Calculated properties

Crystal; Symmetry; System; Functional; Remark; Result; experimental value
In2PdCa; -; thin film exposing the (001) face, ~8 Å thick; LDA (VWN); -; N(E) within ~0.2 eV of EF 0.695 states/eV per atom; -
CdPb4Te5; No. 12; (100) facet, 11.6 Å slab; HSE06; -; "mean distance to the closest neighbouring atom 2.973 Å; slab thickness between the outermost nuclei 11.05 Å; min. internuclear distance 2.757 Å"; -
Ni3Rh; No. 194; -; r2SCAN; -; "N(E) within ~0.2 eV of EF 1.357 states/eV per atom; spin polarization near EF -77.27 %; largest single-site spin moment (m_max) 0.920 μB"; -
arsenopyrite-type FeAsTe; -; (010) facet, 9.1 Å slab; r2SCAN; -; IP 5.21 eV; -
Na3Ba3SbBi2; No. 189; -; vdW-DF-cx; -; volume 35.6 Å3/atom; -
Pb6YSr; No. 225; neutral vacant Sr site, calculated in a cell of 32 atoms; HLE17; -; N(E) within ~0.4 eV of EF 0.517 states/eV per atom; -
Ga5Sr6N; No. 167; -; r2SCAN; -; "unit-cell parameter a 7.547 Å; unit-cell parameter c 40.28 Å"; a = 7.58, c = 40.413 Å (trigonal)
BaCa3W2O6F8; P1; -; PBEsol; -; calculated electronic band gap 3.67 eV; -
Ga4NiRh3Ca2; No. 115; neutral Ga antisite on the Rh site (4-fold site), calculated in a cell of 30 atoms; HSE06; -; N(E) within ~0.4 eV of EF 0.366 states/eV per atom; -
Pd3Te; No. 82; (110) facet, 14.4 Å slab; HSE03; doubtful: it includes the strain energy of another functional's geometry; surface energy per unit area 0.58 J m⁻²; -
ScRhNi2B; P4/mmm; neutral Rh vacancy, 30-atom cell, from the pure elements; r2SCAN+rVV10; doubtful: it includes the strain energy of another functional's geometry; defect formation enthalpy ΔHf 0.06 eV; -
ZrYB4; No. 191; (11-20) facet, 9.6 Å slab; r2SCAN; -; work function φ 3.34 eV; -
Hf5Si3; No. 193; W substituting for Si, 1 out of 12; PET-MAD-S 1.6 (machine-learned potential); -; ΔE_sub 3.04 eV; -
Zn3Se2Te; No. 156; As substituting for Se (site 1 of 4), 1 out of 16; r2SCAN; -; "unit-cell parameter a 4.096 Å; unit-cell parameter c 20.33 Å; ⟨dNN⟩ (dopant site, 4-fold coordination) 2.405 Å; per-atom volume change ΔV/V0 -0.225 %"; -
Mg3PdZn; C2/m; -; PBEsol; without LO-TO splitting; highest optical phonon frequency at Γ 328 cm⁻¹; -
SrHfP2; R3m; (11-20) surface, 9.6 Å film; LDA; doubtful: it includes the strain energy of another functional's geometry; surface energy per unit area 1.23 J m⁻²; -
BiSr4P2; No. 122; Sn substituting for Bi, doped with 12.5% tin; SG4; -; N(E) within ~0.4 eV of EF 0.716 states/eV per atom; -
ZrS2; -; N substituting for S in a sheet, 1 out of 24; r2SCAN; -; "unit-cell parameter a 3.667 Å; out-of-plane distance between the outermost atoms 2.967 Å; ⟨dNN⟩ (dopant site, 3-fold coordination) 2.055 Å; per-atom area change ΔA/A0 -1.399 %"; -
Bi2Sn2Cs2I3Br9; No. 1; -; PBEsol; -; volume 44.5 Å3/atom; -
TiBaO3; No. 20; Sc substituting for Ti (site 2 of 2), 1 out of 6; r2SCAN; doubtful; "net spin magnetisation per cell 1 μB; largest single-site spin moment (m_max) 0.468 μB"; -
Al4Pt3IrCa2; No. 21; Sn substituting for Al (site 1 of 3), 1 out of 12; r2SCAN; -; "unit-cell parameter a 6.021 Å; b 6.025 Å; unit-cell parameter c 10.29 Å; ⟨dNN⟩ (dopant site, 4-fold coordination) 2.646 Å; per-atom volume change ΔV/V0 1.433 %"; -
MgGeN2; No. 14; (010) facet, 9.8 Å slab; r2SCAN; -; conduction band minimum below the vacuum level 3.08 eV; -
VOF2; Pnn2; S substituting for O, 1 in 8; r2SCAN; -; "net spin magnetisation per cell 8 μB; largest single-site spin moment (m_max) 1.159 μB"; -
Zn4MgSe4Te; No. 44; -; r2SCAN; -; calculated min. direct gap 1.725 eV; -
SnSiGe2; P3m1; Mn substituting for Si (next to 1 Ge and 3 Si), 1 in 8; PBEsol; doubtful; N(E) within ~0.4 eV of EF 0.239 states/eV per atom; -
NiCoBaP2; -; thin film exposing the (100) face, t ≈ 8 Å, outermost Ba atoms replaced with Eu; r2SCAN; -; calculated electronic band gap 0.00 eV; -
AlInS2; No. 12; N substituting for S (2-fold site), 1 out of 16; PBEsol; -; N(E) within ~0.4 eV of EF 0.102 states/eV per atom; -
Nb2TiSi2; No. 127; (100) facet, 10.0 Å slab; r2SCAN+SOC; -; work function φ 4.03 eV; -
NiIr2ScB; No. 123; neutral vacant Sc site, calculated in a cell of 30 atoms; HSE06; doubtful: the average over energy may be far from the value at the Fermi level itself, and can even change the other way; N(E) within ~0.4 eV of EF 0.456 states/eV per atom; -
Ti2FeO5; No. 63; neutral vacant O site (next to 2 Fe and 2 Ti), calculated in a cell of 48 atoms; r2SCAN; -; "mean outward relaxation of the nearest neighbours around the defect 0.006 Å; largest atomic shift in the host crystal 0.176 Å"; -
Gd2Ge2O7; No. 12; (110) facet, 16.6 Å slab; HSEsol; doubtful: it includes the strain energy of another functional's geometry; surface energy per unit area 0.98 J m⁻²; -
MoTe2; P-6m2; sheet, 2 layers; LDA; -; electron band mass 0.58 mₑ; -